O in an interstitial position in rhombohedral Ti₆GaC (R3̄, No. 148) was studied in r2SCAN, where its E_b of one added O atom equals 5.14 eV, its ΔV_rel(O_i) equals 4.9 Å³ and its Δμ_tot of the cell upon incorporation of a single O atom equals -1 Bohr magnetons.
A native O interstitial in monoclinic CaAl₂O₄ (P2₁/c, No. 14) was studied in r2SCAN, where its E_b of one added O atom equals -1.39 eV, its ΔV_rel(O_i) equals 7.2 Å³ and its Δμ_tot of the cell upon incorporation of a single O atom equals 0.00 Bohr magnetons.
Within r2SCAN, interstitial O in Cu3Ag (P4/nmm) is found to have an E_b of one added O atom of 0.53 eV, a ΔV_rel(O_i) of 11.3 Å³ and a Δμ_tot of the cell upon incorporation of a single O atom of 0.00 Bohr magnetons.
Within r2SCAN, a native O interstitial in rhombohedral InGaO₂ (R3̄m, No. 166) is found to have an E_b of one added O atom of 1.32 eV, a ΔV_rel(O_i) of 8.1 Å³ and a Δμ_tot of the cell upon incorporation of a single O atom of 0.00 Bohr magnetons.
O in an interstitial position in trigonal Hf₃C₂N (P3̄m1, No. 164) was studied in r2SCAN, where its E_b of one added O atom equals 0.52 eV, its ΔV_rel(O_i) equals 11.7 Å³ and its Δμ_tot of the cell upon incorporation of a single O atom equals 0.00 Bohr magnetons.
Within r2SCAN, O in an interstitial position in tetragonal Mo₂Si (I4/mcm, No. 140) is found to have an E_b of one added O atom of 0.88 eV, a ΔV_rel(O_i) of 9.7 Å³ and a Δμ_tot of the cell upon incorporation of a single O atom of 0.00 Bohr magnetons.
Interstitial O in Y3Zn7Ga4 (C2/m) was studied in r2SCAN, where its E_b of one added O atom equals 3.07 eV, its ΔV_rel(O_i) equals 8.9 Å³ and its Δμ_tot of the cell upon incorporation of a single O atom equals 0.00 Bohr magnetons.
O in an interstitial position in monoclinic Re₂RhPt₈ (C2/m, No. 12) was studied in r2SCAN, where its E_b of one added O atom equals -1.23 eV, its ΔV_rel(O_i) equals 12.3 Å³ and its Δμ_tot of the cell upon incorporation of a single O atom equals 0.00 Bohr magnetons.
Within r2SCAN, interstitial O in Ta5Ge3 (I4/mcm) is found to have an E_b of one added O atom of 2.34 eV, a ΔV_rel(O_i) of 9.9 Å³ and a Δμ_tot of the cell upon incorporation of a single O atom of 0.00 Bohr magnetons.
Within r2SCAN, O in an interstitial position in L12 Zr₃Al is found to have an E_b of one added O atom of 4.96 eV, a ΔV_rel(O_i) of 5.9 Å³ and a Δμ_tot of the cell upon incorporation of a single O atom of 0.00 Bohr magnetons.
O in an interstitial position in rhombohedral BaNi₁₂B₆ (R3̄m, No. 166) was studied in LDA, where its E_b of one added O atom equals 1.28 eV, its ΔV_rel(O_i) equals 8.1 Å³ and its Δμ_tot of the cell upon incorporation of a single O atom equals 0.00 Bohr magnetons.
Within r2SCAN, O in an interstitial position in rhombohedral Zr₄CN₃ (R3̄m, No. 166) is found to have an E_b of one added O atom of 1.14 eV, a ΔV_rel(O_i) of 11.4 Å³ and a Δμ_tot of the cell upon incorporation of a single O atom of 0.00 Bohr magnetons.
O in an interstitial position in rhombohedral Mn₃C₂ (R3̄c, No. 167) was studied in r2SCAN (remark: with a doubt in its output), where its E_b of one added O atom equals 0.13 eV.
O in an interstitial position in hexagonal Ni₂Sn (P6₃/mmc, No. 194) was studied in r2SCAN, where its E_b of one added O atom equals 0.12 eV, its ΔV_rel(O_i) equals 12.5 Å³ and its Δμ_tot of the cell upon incorporation of a single O atom equals 0.98 Bohr magnetons.
O in an interstitial position in tetragonal MgGa₂GeN₄ (I4̄2m, No. 121) was studied in r2SCAN, where its E_b of one added O atom equals -1.07 eV, its ΔV_rel(O_i) equals 10.6 Å³ and its Δμ_tot of the cell upon incorporation of a single O atom equals 0.00 Bohr magnetons.
Within r2SCAN, a native O interstitial in orthorhombic HgZn₃O₄ (Pmn2₁, No. 31) is found to have an E_b of one added O atom of -1.29 eV, a ΔV_rel(O_i) of 11.0 Å³ and a Δμ_tot of the cell upon incorporation of a single O atom of 0.00 Bohr magnetons.